Computed values

Calculations on NaBaAlH6 in Pnma with hybrid DFT (HSE06) yield a calculated band gap of 3.64 eV. Calculations on Ca2IrN2 in I4/mmm with DFT (r2SCAN) yield a calculated band gap of 0.00 eV. Calculations on Cu5FeO8 in F-43m with HSEsol yield a calculated band gap of 0.74 eV. Calculations on monoclinic magnesium cadmium oxide (Mg4CdO5) in C2/m with GW (G₀W₀@r2SCAN) yield a calculated band gap of 5.42 eV.